DFT (r2SCAN) run on Li2HgSiS2Se2 (C2) finished: configurational energy (Fmm2 ordering taken as zero) = 2.038 meV per atom
hybrid DFT (HSE06) run on Cu2ZnTiS2Se2 (C2) (remark: doubtful: it includes the strain energy of another functional's geometry) finished: configurational energy (Fmm2 ordering taken as zero) = -1.017 meV per atom
PBEsol+D3 run on Li₂HgSnS₂Te₂ (P1, #1) (remark: doubtful: it includes the strain energy of another functional's geometry) finished: configurational energy (Fmm2 ordering taken as zero) = 62.33 meV per atom
DFT (r2SCAN) run on In₃AlP₂Sb₂ (Cm, #8) finished: configurational energy (Fmm2 ordering taken as zero) = -24.05 meV per atom
HSEsol run on Cd2Zn2SeTe3 (Fmm2), C2 order (remark: doubtful: it includes the strain energy of another functional's geometry) finished: configurational energy (Fmm2 ordering taken as zero) = 0.081 meV per atom
DFT (r2SCAN) run on Ag₂SbGaTe₄ (Ama2, #40) finished: configurational energy (Fmm2 ordering taken as zero) = 27.48 meV per atom